Calculated properties

[r²SCAN] TlInF4(100) surface [Pbcm]: ionization energy = 6.59 eV
[r²SCAN] Cs2NaGdHF5 [P3m1]: formation energy = -3.02 eV/atom
[r²SCAN] strontium iodate [Pa-3]: bulk modulus = 15 GPa
[r²SCAN] Cd4Ta3SbO14(0001) surface [R-3m] (remark: may be polar): surface energy = 1.52 J/m2
[r²SCAN] ZrCoBi2 [P3m1]: formation energy = -0.15 eV/atom
[r²SCAN] Ti3C2Sb [P63/mmc]: bulk modulus = 169 GPa
[r²SCAN] rhombohedral yttrium oxyfluoride: density = 5.23 g/cm³, energy above competing phases = -28 meV/atom, cohesive energy = 6.82 eV/atom; vs measured: density = 5.23 g/cm³ (rhombohedral, powder, X-ray density, X-ray diffraction)
[r2SCAN+rVV10] Ge3Te4 [R-3m], (01-15) surface: surface energy = 0.36 J/m2
[r²SCAN] Mg3Pt [P63/mmc], (10-10) surface: surface energy = 1.00 J/m2
[r²SCAN] NaNbO3 [Pcca]: net magnetic moment = 0.00 μB/atom
[r²SCAN] ScCu [Cmcm]: density = 5.14 g/cm³, energy above competing phases = 31 meV/atom, cohesive energy = 4.20 eV/atom, states at Fermi level = 0.81 per eV per atom
[r²SCAN] potassium disilicate [P21/c]: shear modulus = 24 GPa, Young's modulus = 61 GPa; vs measured: K2Si2O5 (amorphous): shear modulus = 18 GPa, Young's modulus = 48.9 GPa
[r2SCAN+rVV10] KNb8P4Se8 [P-6m2]: formation energy = -1.10 eV/atom
[r2SCAN+rVV10] silver aluminum sulfide [P-4m2]: shear modulus = 20 GPa, Young's modulus = 56 GPa
[r²SCAN] ZrTi2N3 [Immm]: shear modulus = 172 GPa, Young's modulus = 426 GPa
[the study of a defect in HSE06 (with r2SCAN's lattice and size correction)] Cu2ZnSiS4 [Pmn21], Ni on Cu's site: defect's donor level by HSE06, below the conduction-band bottom = 2.32 eV, defect's acceptor level by HSE06, above the valence-band top = 2.48 eV, defect's deepest level by HSE06, from the nearer band edge = 0.40 eV